| formula | case | theory | remark | Fermi-level-independent charge state within the band gap of Ge [e] |
|---|---|---|---|---|
| an O vacancy near the interface of SiO2 on Ge(001) | 1.7 Å into the amorphous SiO2 from interface 2, at a site bonded to 2 Si | r²SCAN | one site in one model; shallow levels aren't counted | 0.00 |
| interstitial O near the interface of Al2O3 on Ge(001) | 0.6 Å into the Ge from interface 2, the lower (001) face of Ge against Al2O3, bonded to 2 Ge at charge 0, bonded to 1 Al + 2 Ge at charge -2 | HSE | one site in one model; shallow levels aren't counted | 0.00 |
| a regular Ge-Ge bond near the interface of GeO2 on Ge(001) (model 2) | 0.0 Å into the Ge from interface 1 | HISS | one site in one model; shallow levels aren't counted | 0.00 |